Simulation summary

compound, space group, functional, plasma frequency [eV], rms Fermi velocity [×10⁵ m/s], resistivity times mean free path [×10⁻¹⁶ Ω m²], lowest plasma frequency [eV], highest plasma frequency [eV], resistivity times mean free path along best axis [×10⁻¹⁶ Ω m²]
orthorhombic Y12Ga9Ge11, Amm2, r²SCAN, 3.10, 5.18, 27.6, 3.03, 3.17, 26.2
monoclinic La2Ni12P5, P21/m, r²SCAN, 1.85, 1.59, 25.4, 1.43, 2.29, 17.8
monoclinic Y4Bi2SbSe, P2/m, r2SCAN+rVV10, 3.52, 7.36, 29.4, 3.45, 3.58, 28.5
tetragonal Sc2CoIn8, P4/mmm, r²SCAN, 4.24, 6.24, 18.5, 3.03, 4.73, 15.5